First-principles data

Q: What does MACE-MPA-0 (machine-learned potential) give for Hf₄CuGa in I422 (remark: without LO-TO splitting)?
A: The highest phonon wavenumber at q = 0 (without LO–TO splitting) is 178 cm^-1.

Q: What does AM05 give for TiWCu₂Ge₄ in P4mm?
A: The density of electronic states g(E) within roughly 0.2 eV on either side of the Fermi level is 0.327 states/eV per atom.

Q: What does PET-OMat-S (machine-learned potential) give for ZrTi₂Pt₃GeSi₂ in Cm?
A: The formation enthalpy is -0.95 eV/atom.

Task: estimate the r2SCAN result for Ta₄WMo in P4/mmm (remark: without LO-TO splitting).
Answer: highest phonon wavenumber at q = 0 (without LO–TO splitting) 214 cm^-1

Task: estimate the HSE06 result for CsSrP in R-3m.
Answer: calculated minimum direct band gap 0.978 eV

Q: What does PBEsol give for Ag₂Al₂S₃O in Pc?
A: The longitudinal wave velocity of the polycrystalline aggregate is 4.464 km/s, the S-wave velocity of the polycrystalline material is 2.134 km/s and the Debye temperature from elastic constants is 269.6 K.

Q: What does r2SCAN+D3(BJ)-ATM give for HfSn4S6Se4 in P3m1 (+1.5% biaxial strain in the (0001) plane)?
A: The atomic volume is 24.7 Å³ per atom.

Task: estimate the SG4 result for BaAgSeF in P4/nmm.
Answer: atomic volume 21.4 Å³ per atom

Q: What does PBEsol+DMFT give for Cs₂RuBrCl₅ in I4mm?
A: The largest persistent d-electron local moment in the paramagnet is 1.759 μ_B and the maximum instantaneous local moment of a d shell is 2.138 μ_B.

Q: What does r2SCAN give for Ti₂AlN MAX phase (biaxially strained by +0.5% in the (0001) plane)?
A: The unit-cell parameter a is 2.993 Å, the unit-cell edge length c is 13.57 Å, the density is 4.315 g/cm^3, the mean nearest-neighbor separation is 2.266 Å, the shortest Al–X distance (X in the first shell) is 2.823 Å and the distance from aluminum to the furthest atom in its first coordination sphere is 2.993 Å.
As measured, unstrained Ti2AlN (H phase, hexagonal, P63/mmc) has a = 2.994, c = 13.61 Å. As measured, unstrained Ti2AlN (P63/mmc) has a density of 4.3 g/cm³.

Task: estimate the PBEsol result for Hf2PtPd in P4/mmm (remark: without LO-TO splitting).
Answer: highest phonon wavenumber at q = 0 (without LO–TO splitting) 151 cm^-1

Task: estimate the SCAN result for CuAl2-type In₂Cu (remark: doubtful: it includes the strain energy of another functional's geometry).
Answer: formation enthalpy -0.03 eV/atom